Calculated properties

Compound	Case	Method	Remark	Result
α-cristobalite SiO2(101) with 4.9 single silanols per nm²	etch step (*O)3Si(OH) + H2O(g) → (*O)2Si(OH)2 + *OH (H2O breaking the Si-O back bond, with a neighbouring group of the surface as the proton's relay), 1.63 nm² cell	r2SCAN+rVV10	not checked against measurements	ΔE_ads prior to reaction (< 0 when bound) -0.75 eV; reaction energy ΔE_r (product relative to isolated reactants) 0.50 eV; product energy relative to the separated reactants at the best site found -0.16 eV
Si(100)(2×1) with two F atoms per dimer (one on each Si)	etch step (*Ge)2(*GeF)SiF + HF(g) → (*Ge)(*GeF)SiF2 + *GeH (HF breaking the Si-Ge back bond; Ge in place of three of the site's Si neighbours), 1.18 nm² cell	rev-vdW-DF2//r2SCAN+rVV10	not checked against measurements	ΔE_ads prior to reaction (< 0 when bound) -0.33 eV; reaction energy ΔE_r (product relative to isolated reactants) -0.57 eV
otherwise H-saturated Si(110)	reaction Si2H6(g) → Si2H5* + H* (dissociative adsorption) at two bonded surface atoms (bare Ge and bare Ge), 1.25 nm² cell	HSE06-D3(BJ)//r2SCAN+rVV10 with a CCSD(T) cluster correction	not checked against measurements	adsorption energy of the reactant before it reacts (negative values mean binding) -0.45 eV; ΔE_rxn from the separated reactants to the product -1.95 eV
Ge(100)-(2×1) passivated with one Cl per dimer atom (two per dimer)	etch step (*Ge)2(*GeCl)GeCl + HCl(g) → (*Ge)(*GeCl)GeCl2 + *GeH (HCl breaking the Ge-Ge back bond), 1.28 nm² cell	r2SCAN+rVV10	not checked against measurements	ΔE_ads before reaction (negative if bound) -0.16 eV; ΔE from the separated reactants to the product 0.32 eV
β-Si3N4(0001) bearing 6.0 NH2 groups and 6.0 NH groups per nm²	reaction Hf-N-H* + AlCl3 → Hf-N-AlCl2* + HCl (next cycle's ligand exchange; following N-H* + HfCl4 → N-HfCl3* + HCl and then N-HfCl3* + NH3 → N-HfCl2(NH2)* + HCl and then N-HfCl2(NH2)* + NH3 → N-HfCl(NH2)2* + HCl and then N-HfCl(NH2)2* + NH3 → N-Hf(NH2)3* + HCl; the grafted Hf is bonded to one N and two NH2 of the surface), 1.50 nm² cell	HSE06-D3(BJ)//r2SCAN+rVV10	not checked against measurements	adsorption energy of the reactant before it reacts (negative values mean binding) -3.35 eV; reaction energy after desorption of the gaseous product, relative to the separated reactants -1.62 eV; pre-desorption reaction energy, from separated reactants to adsorbed products -2.10 eV; desorption energy of the gaseous product 0.49 eV
hydroxylated α-Al2O3(0001), with 15.3 bridging OH per nm²	reaction O-H* + W(NtBu)2(NMe2)2 → O-W(NtBu)2(NMe2)* + HNMe2 (first ligand exchange), 1.37 nm² cell	RPBE//r2SCAN+rVV10	not checked against measurements	adsorption energy of the reactant before it reacts (negative values mean binding) 0.61 eV; overall reaction energy at the best site found, separated reactants to separated products 0.66 eV
HfF4(100) with one added HfF4 unit	ligand transfer F* + Hhfac → hfac* + HF, which hands hfac to the added Hf atom (originally bonded to 6 F), 1.52 nm² cell	r2SCAN+rVV10	not checked against measurements	ΔE_ads before reaction (negative if bound) -1.32 eV; energy of the adsorbed product state with respect to the separated reactants -0.85 eV; ΔE_rxn (separated reactants → separated products, lowest-energy surface configuration found) -0.67 eV